First-principles data

According to rev-vdW-DF2, Ru(tmm)(CO)2 adsorbed on Ru(10-11) (tmm: trimethylenemethane) has a shortest adsorbate-surface Ru-Ru bond length of 2.62 Å, a closest C(ads)–Ru(surf) contact of 2.04 Å, a closest O(ads)–Ru(surf) contact of 2.25 Å, a largest C-C bond length inside the adsorbate of 1.47 Å, a longest Ru-C bond length in the adsorbate of 2.38 Å and a Ru-H bond length of the adsorbed species of 2.00 Å.